- Ag₂InBS₄ [I4̄]: WC reciprocal of the direction-averaged inverse hole effective mass 0.748 m_e
- Mn₄AuSn₅ [P4/mmm]: r2SCAN total magnetic moment per atom 1.32 μ_B/atom
- VNi [P4/mmm], -1% uniaxial strain along [001]: MACE-MPA-0 (machine-learned potential) mean atomic volume 12.0 A^3/atom
- hexagonal tantalum diboride, -1.5% uniaxial strain along [0001]: r2SCAN density of electronic states g(E) within roughly 0.2 eV on either side of the Fermi level 0.308 states/eV per atom, mean carrier speed at the Fermi energy 9.265 10⁵ m/s, E(ε) − E(0) 2.383 meV/atom, applied uniaxial stress (σ > 0 for tension) -5.547 GPa